Computed values

Calculations on an O atom (bonded to 1 In, 1 Ga and 2 Zn; 3.43 Å from the defect) at interstitial H (charge +1; as a hydroxyl; nearest metals Ga at 2.4 Å, Zn at 2.4 Å, Zn at 2.6 Å, Zn at 2.9 Å and Zn at 3.2 Å) in amorphous InGaZnO<sub>4</sub> cooled from the melt at 270 K/ps with LAK on r2SCAN geometries (remark: such values missed their lab check; a learned potential made the glass) yield a quadrupole coupling C_Q of ¹⁷O of -1.94 MHz.
With r2SCAN+rVV10, we obtain for a 2-atom Mo cluster on α-cristobalite SiO2(101) with 4.9 Si-CH3 per nm² (lowest heaped or upright form) a shortest Mo-Mo distance within the cluster of 2.01 Å, a shortest distance to a surface O atom of 2.58 Å, a net Bader charge on the cluster of 0.11 e, a net Hirshfeld spin moment on the cluster of 0.2 μB and an adhesion energy against the free cluster frozen in this shape (positive if bound) of 0.49 eV.
Calculations on a free-standing (101) slab of polar orthorhombic (Pca21) HfO<sub>2</sub> with 8 cation layers (c-axis polarization, substitution of 2 F for one O on both sides of the slab (2 per side, cell area 36 Å²)) with r2SCAN+rVV10 (remark: not checked against measurements; it may have no barrier to the lower form; only metastable) yield a mean bond length of F bound to 1 cation (at the polarization's positive face) of 1.89 Å, a mean Bader charge of F bound to 1 cation (at the polarization's positive face) of -0.67 e, a mean bond length of F bound to 2 cations (at the polarization's positive face) of 2.13 Å, a mean Bader charge of F bound to 2 cations (at the polarization's positive face) of -0.77 e, a mean bond length of F bound to 3 cations (at the polarization's positive face) of 2.26 Å and a mean Bader charge of F bound to 3 cations (at the polarization's positive face) of -0.78 e.